Relaxed structures from a DFT study of these cases:
- N on Si's site with added H near the interface of SiO2 on Si(001) (model 2)
- N on Si's site near the interface of SiO2 on Si(001) (model 2)

They can include metastable forms and reference structures, such as a clean host or a free molecule. Learned potentials proposed many of the starting structures, and made any amorphous part.

A periodic cell (H7NO84Si166, charge +2), relaxed in r2SCAN:
258
Lattice="12.1738 0 0 0 12.1738 0 0.0833 -0.0539 29.9199" pbc="T T T"
H 12.117 8.21 0.062
Si 9.034 6.933 0.169
Si 4.112 5.274 0.648
Si 7.021 10.746 0.563
O 7.839 7.926 0.67
Si 0.932 0.412 0.831
O 8.595 5.566 0.921
Si 10.044 3.003 1.087
O 3.947 6.829 1.067
Si 11.142 7.751 1.067
H 3.533 1.235 1.158
Si 4.922 1.764 1.221
Si 0.005 4.083 1.216
O 2.051 11.433 1.157
Si 10.905 11.644 1.265
O 3.007 9.11 1.9
Si 7.324 8.838 1.951
Si 6.154 0.06 2.23
Si 8.733 4.595 2.232
Si 1.133 2.34 2.305
Si 4.75 3.775 2.353
Si 12.049 6.07 2.447
Si 3.566 7.659 2.418
Si 9.924 1.151 2.494
Si 10.992 9.648 2.463
Si 2.522 10.571 2.464
Si 6.743 4.278 3.542
Si 5.6 8.009 3.534
Si 9.042 9.187 3.636
Si 4.363 11.503 3.635
Si 7.938 0.661 3.655
Si 2.969 3.016 3.671
Si 1.802 6.677 3.687
Si 10.28 5.463 3.823
Si 0.639 10.22 3.83
Si 11.652 1.816 3.886
Si 6.144 6.129 4.913
Si 3.688 1.177 4.983
Si 7.318 2.483 5.004
Si 2.399 4.845 5.047
Si 4.955 9.723 5.044
Si 8.508 10.993 5.039
Si 9.657 7.352 5.059
Si 0.062 12.108 5.139
Si 10.979 3.662 5.169
Si 1.241 8.428 5.168
Si 4.299 5.48 6.311
Si 1.911 0.568 6.432
Si 5.498 1.832 6.366
Si 9.121 3.038 6.444
Si 7.876 6.704 6.422
Si 11.526 7.889 6.445
Si 3.114 9.097 6.424
Si 6.728 10.354 6.436
Si 10.357 11.545 6.426
Si 0.63 4.276 6.494
Si 4.896 3.667 7.729
Si 6.109 0.011 7.757
Si 9.758 1.202 7.787
Si 1.272 2.408 7.786
Si 8.518 4.879 7.788
Si 12.163 6.093 7.837
Si 3.7 7.265 7.756
Si 7.313 8.523 7.807
Si 10.974 9.733 7.799
Si 2.496 10.927 7.804
Si 7.932 0.581 9.128
Si 11.611 1.799 9.142
Si 3.091 3.045 9.137
Si 6.698 4.261 9.144
Si 1.86 6.713 9.139
Si 10.338 5.465 9.18
Si 5.486 7.891 9.154
Si 9.164 9.112 9.156
Si 0.637 10.345 9.163
Si 4.316 11.559 9.152
Si 3.688 1.203 10.51
Si 7.31 2.4 10.468
Si 10.995 3.624 10.499
Si 2.483 4.886 10.489
Si 6.127 6.095 10.534
Si 9.785 7.315 10.542
Si 1.261 8.529 10.534
Si 4.879 9.717 10.512
Si 8.54 10.936 10.505
Si 12.19 -0.012 10.556
Si 9.141 2.98 11.803
Si 0.661 4.28 11.84
Si 6.728 10.271 11.845
Si 1.877 0.586 11.9
Si 5.515 1.802 11.874
Si 4.298 5.483 11.888
Si 7.958 6.741 11.895
Si 11.626 7.905 11.915
Si 3.069 9.153 11.919
Si 10.33 11.537 11.917
Si 8.64 4.851 13.09
Si 1.296 2.465 13.176
Si 4.935 3.641 13.23
Si 6.032 12.059 13.174
Si 9.682 1.211 13.271
Si 0.128 6.086 13.271
Si 3.74 7.339 13.262
Si 7.379 8.569 13.335
Si 10.967 9.714 13.292
Si 2.408 10.932 13.348
Si 6.809 4.44 14.442
Si 11.627 1.806 14.456
Si 10.416 5.407 14.497
Si 7.843 0.325 14.565
Si 3.108 3.057 14.587
Si 1.993 6.696 14.664
Si 5.531 7.965 14.681
Si 0.535 10.342 14.732
Si 4.265 11.502 14.696
Si 9.219 9.125 14.762
H 5.927 1.184 15.603
O 6.882 1.419 15.693
Si 11.11 3.592 15.825
Si 6.525 6.254 15.927
Si 9.566 7.07 15.907
Si 12.014 0.087 15.978
Si 3.518 1.175 15.955
Si 2.845 4.926 16.008
Si 1.019 8.403 16.069
Si 4.898 9.713 16.169
Si 8.532 10.949 16.192
Si 7.151 3.071 16.259
O 8.053 6.639 16.498
Si 0.829 4.328 17.07
Si 10.012 0.361 17.246
Si 9.36 2.74 17.185
N 5.729 3.407 17.222
Si 1.669 0.622 17.308
Si 5.041 5.029 17.333
Si 11.519 7.098 17.312
Si 2.924 8.969 17.3
Si 6.728 10.229 17.603
O 0.153 5.72 17.652
Si 4.673 2.143 17.763
H 2.129 11.537 18.012
Si 1.769 2.693 18.533
O 5.63 1.163 18.619
O 3.433 2.823 18.605
O 9.275 3.548 18.618
O 11.14 7.566 18.802
O 3.006 8.475 18.822
O 10.662 10.101 18.755
O 4.896 5.344 18.936
Si 5.928 11.822 19.117
Si 10.659 11.635 19.301
O 6.402 7.336 19.401
Si 7.212 8.74 19.473
O 8.8 8.446 19.643
Si 10.38 8.74 19.579
O 4.528 11.209 19.651
O 12.145 11.992 19.864
O 1.169 2.935 20.018
Si 9.237 3.167 20.194
Si 5.411 6.294 20.16
O 8.34 1.846 20.356
O 6.965 11.871 20.351
Si 2.962 8.193 20.462
O 9.605 11.726 20.534
O 10.751 2.803 20.603
O 4.086 7.059 20.741
H 6.732 9.428 20.685
O 2.408 12.089 20.847
O 1.463 7.821 20.902
Si 8.278 0.37 20.999
O 11.111 8.868 20.998
Si 3.696 11.118 21.04
O 8.547 4.332 21.064
Si 0.838 -0.017 21.245
Si 0.072 2.796 21.21
O 3.302 9.566 21.212
O 6.213 5.523 21.349
Si 0.061 7.954 21.735
O 11.636 6.462 21.781
O 0.405 1.384 21.918
Si 7.328 4.594 22.125
O 0.164 3.964 22.284
O 0.598 10.98 22.282
O 4.604 11.525 22.29
H 8.189 0.36 22.457
O 6.642 3.193 22.586
Si 11.896 5.367 22.935
O 0.198 8.647 23.197
O 8.003 5.214 23.475
Si 12.195 10.22 23.578
O 4.92 1.51 23.657
O 0.961 5.907 23.79
O 10.665 10.712 23.779
Si 4.586 12.118 23.798
O 10.594 5.3 23.852
Si 6.069 2.58 23.99
O 3.109 11.878 24.405
Si 9.221 4.806 24.503
O 9.377 3.193 24.632
O 5.683 11.421 24.734
O 5.415 3.782 24.827
O 8.168 10.604 24.781
O 7.225 1.824 24.851
O 3.14 5.223 24.908
O 5.505 6.381 24.892
O 0.906 10.552 24.894
O 6.236 8.887 24.977
Si 9.682 11.096 25.015
O 9.596 0.547 25.155
Si 1.574 5.445 25.197
Si 8.753 1.915 25.405
Si 4.658 5.085 25.375
Si 6.701 10.372 25.401
Si 2.34 10.998 25.518
O 0.875 4.026 25.613
Si 5.934 7.589 25.875
O 3.226 9.712 25.93
O 9.05 5.494 25.96
O 1.298 6.649 26.242
O 10.283 10.227 26.233
O 2.866 2.522 26.393
Si 1.341 2.94 26.734
O 7.249 7.227 26.74
O 0.405 1.593 26.847
O 4.733 7.863 26.921
O 2.129 11.822 26.887
O 8.777 2.231 26.988
O 4.675 5.073 26.993
O 6.684 10.496 27.032
H 3.558 2.51 27.063
Si 8.178 6.005 27.232
Si 3.663 8.99 27.324
O 11.973 8.515 27.493
Si 1.047 7.449 27.627
Si 11.102 9.898 27.576
Si 0.869 0.264 27.687
O 7.241 4.756 27.69
O 11.994 11.223 27.866
O 5.361 2.866 28.038
O 2.362 8.325 28.013
O 1.221 3.703 28.137
Si 5.698 4.461 28.068
O 5.479 0.259 28.281
O 4.405 10.023 28.34
Si 5.818 10.836 28.389
O 9.264 0.162 28.497
Si 8.857 1.731 28.511
O 9.069 6.553 28.482
O 0.842 6.277 28.747
O 9.981 9.799 28.768
Si 5.835 1.658 29.022
O 1.257 0.761 29.184
O 7.427 1.837 29.25
Si 1.283 4.796 29.302
O 9.849 2.652 29.398
O 5.426 5.115 29.513
Si 9.375 11.108 29.589
O 2.83 4.789 29.82

A periodic cell (H7NO84Si166, charge +2), relaxed in r2SCAN:
258
Lattice="12.1738 0 0 0 12.1738 0 0.0833 -0.0539 29.9199" pbc="T T T"
H 12.129 8.199 0.057
Si 9.047 6.938 0.176
Si 7.021 10.744 0.55
Si 4.117 5.271 0.653
O 7.847 7.927 0.669
Si 0.938 0.408 0.817
O 8.604 5.568 0.92
Si 10.05 3.005 1.081
O 3.939 6.826 1.065
Si 11.154 7.753 1.068
H 3.531 1.236 1.162
Si 4.919 1.764 1.221
Si 0.011 4.089 1.211
O 2.055 11.432 1.152
Si 10.91 11.644 1.259
Si 7.325 8.843 1.945
O 3.009 9.113 1.895
Si 6.157 0.06 2.22
Si 8.739 4.596 2.23
Si 1.139 2.341 2.291
Si 4.752 3.775 2.355
Si 12.056 6.072 2.447
Si 3.567 7.663 2.415
Si 9.93 1.153 2.485
Si 11 9.651 2.458
Si 2.526 10.574 2.46
Si 6.746 4.285 3.537
Si 5.601 8.017 3.528
Si 7.941 0.667 3.641
Si 9.045 9.194 3.626
Si 4.366 11.509 3.626
Si 2.969 3.021 3.668
Si 1.805 6.684 3.687
Si 10.284 5.467 3.818
Si 0.643 10.227 3.826
Si 11.659 1.822 3.873
Si 6.147 6.139 4.905
Si 3.692 1.183 4.975
Si 7.322 2.489 4.992
Si 2.405 4.853 5.043
Si 9.659 7.359 5.05
Si 4.954 9.733 5.037
Si 8.511 11.003 5.026
Si 0.067 12.118 5.128
Si 10.986 3.665 5.158
Si 1.242 8.437 5.166
Si 4.305 5.495 6.306
Si 1.915 0.578 6.422
Si 5.502 1.844 6.354
Si 9.126 3.045 6.431
Si 7.877 6.719 6.414
Si 11.524 7.898 6.439
Si 3.112 9.114 6.42
Si 6.728 10.372 6.421
Si 10.359 11.558 6.409
Si 0.633 4.285 6.484
Si 6.112 0.027 7.748
Si 4.905 3.68 7.717
Si 3.704 7.285 7.748
Si 9.756 1.208 7.775
Si 1.276 2.417 7.772
Si 8.524 4.889 7.771
Si 12.165 6.099 7.827
Si 7.314 8.546 7.789
Si 10.973 9.75 7.784
Si 2.495 10.945 7.802
Si 7.931 0.598 9.126
Si 11.61 1.807 9.121
Si 3.097 3.058 9.116
Si 6.711 4.272 9.13
Si 1.863 6.724 9.125
Si 5.49 7.926 9.14
Si 9.156 9.153 9.137
Si 4.319 11.582 9.145
Si 10.336 5.48 9.167
Si 0.629 10.36 9.153
Si 12.168 0.002 10.545
Si 3.693 1.228 10.499
Si 7.317 2.416 10.472
Si 10.984 3.625 10.476
Si 2.493 4.895 10.469
Si 6.144 6.122 10.494
Si 9.785 7.356 10.501
Si 1.268 8.541 10.515
Si 4.892 9.752 10.513
Si 8.529 10.962 10.516
Si 9.148 2.994 11.816
Si 0.653 4.283 11.795
Si 4.329 5.493 11.846
Si 7.962 6.799 11.849
Si 1.872 0.584 11.86
Si 5.516 1.822 11.876
Si 11.611 7.951 11.879
Si 3.082 9.156 11.898
Si 6.719 10.325 11.88
Si 10.304 11.592 11.933
Si 8.66 4.921 13.026
Si 1.256 2.451 13.123
Si 4.975 3.68 13.216
Si 0.097 6.105 13.189
Si 3.788 7.333 13.22
Si 6 12.108 13.228
Si 9.614 1.237 13.342
Si 7.377 8.591 13.331
Si 10.968 9.764 13.277
Si 2.408 10.934 13.312
Si 6.88 4.489 14.409
Si 11.61 1.826 14.468
Si 3.096 3.041 14.477
Si 10.407 5.471 14.464
Si 1.972 6.703 14.517
Si 7.71 0.422 14.713
Si 5.558 7.916 14.692
Si 9.216 9.194 14.736
Si 0.551 10.403 14.701
Si 4.229 11.484 14.694
Si 11.079 3.649 15.79
Si 2.592 4.862 15.84
Si 3.534 1.22 15.886
O 6.859 1.517 15.869
Si 9.622 7.162 15.885
Si 1.098 8.42 15.916
Si 12.093 0.142 16.017
Si 6.622 6.25 15.991
Si 7.418 3.154 16.196
Si 4.939 9.673 16.165
Si 8.533 10.988 16.209
O 8.142 6.696 16.513
O 3.843 5.164 16.888
Si 5.471 1.758 17.009
Si 0.682 4.418 17.057
N 5.989 3.377 17.206
Si 11.615 7.261 17.202
Si 2.968 8.88 17.24
Si 10.072 0.36 17.283
Si 1.736 0.816 17.348
Si 9.501 2.759 17.265
Si 5.338 4.955 17.519
Si 6.817 10.051 17.607
O 0.095 5.84 17.672
H 2.168 11.815 18.163
O 5.819 0.906 18.311
Si 1.449 2.84 18.602
O 11.49 8.077 18.585
O 9.467 3.502 18.742
O 2.937 8.423 18.772
H 2.817 3.165 19.102
O 5.214 5.175 19.128
O 10.022 10.166 19.066
Si 5.973 11.649 19.068
O 8.939 7.867 19.344
Si 7.447 8.555 19.413
Si 10.486 11.676 19.427
Si 10.343 8.662 19.537
O 6.308 7.429 19.599
O 4.502 11.243 19.603
O 0.399 2.813 19.838
O 12.047 11.748 19.887
O 7.986 1.979 20.276
Si 9.037 3.203 20.283
Si 5.4 6.288 20.304
O 6.946 11.811 20.341
Si 2.906 8.154 20.416
H 7.438 9.415 20.61
O 3.954 6.949 20.683
O 9.577 12.126 20.687
O 2.334 12.016 20.802
O 1.407 7.849 20.895
Si 8.1 0.541 21.016
O 8.325 4.46 20.995
O 10.989 8.695 20.998
Si 3.663 11.096 20.984
O 10.325 2.732 21.131
O 3.345 9.519 21.134
Si 0.768 12.032 21.229
Si 11.928 2.666 21.309
O 6.111 5.66 21.618
O 11.677 6.334 21.75
Si 12.18 7.865 21.731
O 0.284 1.253 21.884
Si 7.26 4.661 22.22
O 4.545 11.534 22.244
O 0.166 3.836 22.314
O 0.619 10.862 22.294
H 7.926 0.581 22.465
O 6.61 3.236 22.656
Si 11.928 5.266 22.934
O 0.106 8.551 23.2
O 8.044 5.217 23.532
Si 12.179 10.13 23.589
O 4.911 1.488 23.66
O 1.006 5.826 23.757
O 10.669 10.682 23.787
Si 4.558 12.096 23.765
O 10.637 5.251 23.873
Si 6.05 2.558 24.034
O 3.087 11.845 24.387
Si 9.263 4.776 24.537
O 9.383 3.162 24.65
O 5.668 11.374 24.666
O 8.162 10.59 24.761
O 7.22 1.791 24.865
O 5.397 3.73 24.914
O 3.154 5.212 24.948
O 5.531 6.339 24.914
O 0.915 10.444 24.892
O 6.248 8.855 24.959
Si 9.676 11.07 25.014
O 9.596 0.52 25.166
Si 1.581 5.416 25.197
Si 8.75 1.886 25.416
Si 4.667 5.064 25.42
Si 6.69 10.352 25.368
Si 2.34 10.946 25.5
O 0.889 3.998 25.623
Si 5.965 7.566 25.874
O 3.264 9.686 25.911
O 9.11 5.462 25.997
O 1.267 6.638 26.211
O 10.265 10.196 26.235
O 2.876 2.481 26.425
Si 1.35 2.913 26.746
O 7.295 7.217 26.721
O 0.412 1.568 26.836
O 4.774 7.852 26.929
O 2.114 11.771 26.866
O 8.766 2.211 26.996
O 4.681 5.082 27.037
O 6.659 10.5 26.998
H 3.577 2.535 27.085
Si 8.213 5.997 27.241
Si 3.685 8.969 27.311
O 11.975 8.502 27.493
Si 1.049 7.434 27.605
Si 11.095 9.878 27.575
Si 0.87 0.236 27.673
O 7.259 4.761 27.704
O 11.98 11.209 27.857
O 5.384 2.87 28.049
O 2.375 8.298 27.978
O 1.218 3.677 28.148
Si 5.72 4.464 28.093
O 5.475 0.257 28.277
O 4.404 10.014 28.334
Si 5.814 10.833 28.37
O 9.273 0.149 28.497
Si 8.859 1.716 28.517
O 9.093 6.558 28.491
O 0.856 6.262 28.727
O 9.98 9.783 28.773
Si 5.839 1.65 29.027
O 1.268 0.736 29.166
O 7.433 1.813 29.266
Si 1.296 4.787 29.296
O 9.85 2.648 29.394
O 5.453 5.112 29.542
Si 9.378 11.097 29.589
O 2.847 4.78 29.803

A periodic cell (H7NO84Si166, charge +1, net moment 1 μB), relaxed in r2SCAN:
258
Lattice="12.1738 0 0 0 12.1738 0 0.0833 -0.0539 29.9199" pbc="T T T"
H 12.121 8.196 0.055
Si 9.045 6.935 0.179
Si 7.018 10.738 0.554
Si 4.113 5.267 0.654
O 7.843 7.921 0.671
Si 0.935 0.405 0.817
O 8.604 5.563 0.918
Si 10.047 3.001 1.085
O 3.936 6.822 1.063
Si 11.151 7.751 1.071
O 2.053 11.429 1.15
H 3.528 1.234 1.158
Si 4.917 1.759 1.223
Si 0.008 4.086 1.215
Si 10.909 11.64 1.26
Si 7.324 8.837 1.949
O 3.008 9.11 1.89
Si 6.154 0.056 2.222
Si 8.737 4.593 2.232
Si 1.138 2.338 2.291
Si 4.751 3.771 2.355
Si 12.055 6.07 2.449
Si 3.565 7.661 2.415
Si 9.928 1.149 2.486
Si 10.999 9.649 2.461
Si 2.524 10.57 2.459
Si 6.745 4.283 3.538
Si 5.599 8.014 3.529
Si 7.94 0.664 3.643
Si 9.044 9.191 3.627
Si 4.363 11.506 3.627
Si 2.968 3.018 3.669
Si 1.805 6.683 3.688
Si 10.282 5.466 3.82
Si 0.643 10.225 3.827
Si 11.658 1.819 3.874
Si 6.146 6.138 4.907
Si 3.691 1.181 4.976
Si 7.322 2.487 4.993
Si 2.406 4.851 5.043
Si 4.953 9.731 5.039
Si 8.51 11 5.027
Si 9.659 7.358 5.053
Si 0.067 12.116 5.129
Si 10.986 3.664 5.159
Si 1.241 8.436 5.168
Si 4.305 5.494 6.308
Si 1.914 0.577 6.423
Si 5.502 1.843 6.354
Si 9.126 3.044 6.431
Si 7.876 6.719 6.415
Si 11.524 7.897 6.441
Si 3.111 9.113 6.423
Si 6.727 10.371 6.423
Si 10.358 11.555 6.409
Si 0.634 4.284 6.484
Si 6.11 0.027 7.749
Si 4.906 3.678 7.718
Si 9.755 1.205 7.773
Si 1.276 2.417 7.772
Si 8.525 4.888 7.77
Si 12.168 6.098 7.828
Si 3.704 7.285 7.751
Si 7.313 8.546 7.792
Si 10.973 9.749 7.786
Si 2.494 10.945 7.804
Si 7.931 0.598 9.125
Si 11.609 1.804 9.117
Si 3.098 3.059 9.117
Si 6.712 4.273 9.13
Si 1.864 6.725 9.129
Si 5.49 7.927 9.144
Si 9.156 9.152 9.14
Si 4.318 11.582 9.147
Si 10.338 5.48 9.165
Si 0.63 10.359 9.157
Si 12.17 0.004 10.544
Si 3.693 1.23 10.501
Si 7.318 2.417 10.471
Si 10.984 3.621 10.47
Si 2.496 4.894 10.471
Si 6.145 6.122 10.494
Si 9.792 7.354 10.499
Si 1.272 8.544 10.521
Si 4.888 9.753 10.517
Si 8.526 10.963 10.517
Si 9.149 2.995 11.815
Si 0.649 4.283 11.789
Si 4.33 5.501 11.848
Si 7.967 6.802 11.843
Si 1.873 0.58 11.863
Si 5.519 1.822 11.877
Si 11.615 7.951 11.882
Si 3.084 9.158 11.91
Si 6.716 10.327 11.881
Si 10.304 11.592 11.929
Si 8.661 4.924 13.023
Si 1.257 2.453 13.116
Si 4.974 3.683 13.212
Si 0.11 6.101 13.184
Si 3.791 7.33 13.229
Si 5.99 12.108 13.23
Si 9.618 1.237 13.342
Si 7.37 8.586 13.323
Si 10.976 9.773 13.275
Si 2.409 10.941 13.324
Si 6.881 4.49 14.407
Si 11.614 1.829 14.469
Si 3.094 3.048 14.472
Si 10.411 5.481 14.454
Si 1.96 6.726 14.523
Si 7.708 0.42 14.711
Si 5.56 7.941 14.697
Si 9.212 9.199 14.716
Si 0.556 10.384 14.713
Si 4.24 11.469 14.711
Si 11.084 3.661 15.78
Si 2.593 4.874 15.828
Si 3.538 1.226 15.876
O 6.864 1.517 15.866
Si 9.629 7.178 15.873
Si 1.17 8.442 15.931
Si 12.111 0.145 16.016
Si 6.623 6.261 15.98
Si 7.424 3.154 16.192
Si 4.877 9.642 16.174
Si 8.528 10.984 16.205
O 8.149 6.699 16.497
O 3.85 5.128 16.877
Si 5.471 1.764 17.005
Si 0.676 4.459 17.047
N 6.004 3.379 17.211
Si 11.642 7.316 17.16
Si 10.081 0.359 17.268
Si 1.737 0.876 17.35
Si 9.511 2.759 17.252
Si 2.863 9.193 17.395
Si 5.342 4.959 17.512
O 0.078 5.877 17.646
Si 6.79 10.041 17.574
H 2.166 11.928 18.225
O 5.807 0.902 18.305
Si 1.449 2.901 18.585
O 11.492 8.114 18.556
O 9.479 3.502 18.733
O 2.962 8.314 18.78
H 2.817 3.233 19.081
O 5.22 5.184 19.122
O 10.012 10.178 19.079
Si 5.975 11.638 19.05
O 8.938 7.873 19.322
Si 7.444 8.564 19.389
Si 10.49 11.685 19.418
Si 10.342 8.667 19.517
O 6.316 7.433 19.62
O 4.516 11.232 19.617
O 0.425 2.845 19.848
O 12.052 11.753 19.881
O 7.991 1.989 20.273
Si 9.053 3.202 20.272
Si 5.402 6.289 20.307
O 6.957 11.816 20.319
Si 2.913 8.123 20.399
H 7.451 9.428 20.585
O 9.59 -0.029 20.683
O 3.969 6.93 20.74
O 2.345 12.003 20.818
O 1.415 7.818 20.913
Si 8.104 0.544 20.999
O 8.35 4.457 21
O 10.991 8.678 20.982
Si 3.666 11.066 20.984
O 10.34 2.729 21.121
O 3.334 9.497 21.133
Si 0.775 12.03 21.22
Si 11.942 2.669 21.304
O 6.125 5.644 21.614
Si 12.181 7.853 21.718
O 11.663 6.324 21.757
O 0.3 1.255 21.876
Si 7.273 4.653 22.211
O 0.161 3.825 22.337
O 0.604 10.864 22.289
O 4.548 11.499 22.254
H 7.924 0.578 22.449
O 6.626 3.226 22.654
Si 11.925 5.261 22.939
O 0.092 8.545 23.191
O 8.048 5.207 23.534
O 4.92 1.473 23.65
Si 12.172 10.122 23.577
O 1.005 5.824 23.76
O 10.663 10.675 23.789
Si 4.557 12.082 23.761
O 10.643 5.25 23.895
Si 6.055 2.547 24.023
O 3.085 11.847 24.39
Si 9.264 4.77 24.54
O 9.386 3.155 24.658
O 5.658 11.368 24.685
O 8.156 10.588 24.764
O 7.219 1.785 24.868
O 5.392 3.718 24.902
O 5.533 6.33 24.913
O 0.91 10.437 24.883
O 3.154 5.205 24.953
O 6.249 8.847 24.966
Si 9.672 11.064 25.013
O 9.595 0.513 25.173
Si 1.58 5.412 25.196
Si 8.749 1.88 25.417
Si 4.669 5.053 25.413
Si 6.686 10.346 25.373
Si 2.332 10.941 25.492
O 0.89 3.995 25.628
Si 5.96 7.556 25.876
O 3.256 9.681 25.908
O 9.102 5.455 26.002
O 1.268 6.633 26.214
O 10.256 10.188 26.237
O 2.873 2.472 26.437
Si 1.348 2.909 26.75
O 7.283 7.204 26.732
O 0.409 1.564 26.836
O 4.763 7.843 26.925
O 2.105 11.761 26.862
O 8.762 2.205 26.998
O 4.688 5.07 27.031
O 6.663 10.49 27.005
H 3.577 2.539 27.092
Si 8.209 5.989 27.247
Si 3.679 8.965 27.308
O 11.971 8.497 27.493
Si 1.045 7.43 27.606
Si 11.089 9.873 27.575
Si 0.866 0.229 27.671
O 7.261 4.75 27.715
O 11.973 11.205 27.855
O 2.369 8.297 27.979
O 5.381 2.862 28.051
Si 5.72 4.455 28.095
O 1.211 3.672 28.153
O 5.475 0.249 28.278
O 4.402 10.007 28.33
Si 5.814 10.825 28.374
O 9.27 0.145 28.5
Si 8.856 1.712 28.52
O 9.091 6.555 28.492
O 0.853 6.258 28.728
O 9.976 9.778 28.774
Si 5.836 1.642 29.03
O 1.265 0.729 29.163
O 7.43 1.808 29.269
Si 1.29 4.783 29.3
O 9.847 2.645 29.395
O 5.447 5.108 29.54
Si 9.376 11.092 29.593
O 2.844 4.778 29.8
